DFT results

We ran HSE06 on r2SCAN geometries on an O atom (bonded to 1 In, 2 Ga and 1 Zn; 3.54 Å from the defect) at interstitial H (charge -1; as H on metal; nearest metals Ga at 1.6 Å, In at 2.7 Å, Ga at 2.7 Å, Ga at 2.9 Å and Zn at 2.9 Å) in amorphous InGaZnO4 of low density (5.24 g/cm³) (remark: such values missed their lab check; a learned potential made the glass; usually not the lowest form at this charge) and found that its quadrupole coupling C_Q of ¹⁷O is -2.82 MHz.